We ran hybrid DFT (HSE06) on Ba4C2N4Br2ICl (space group P1) (remark: doubtful) and found that its harmonic average of the effective mass of holes over crystal directions is 2.987 mₑ.
We ran DFT (r2SCAN) on the point defect Se<sub>As</sub><sup>0</sup> (site 2 of 2) in monoclinic Y<sub>4</sub>BiAs<sub>2</sub>Se (space group P2/m) (periodic cell with 32 atoms) and found that its DOS within ~0.4 eV of E<sub>F</sub> is 0.290 states/eV per atom.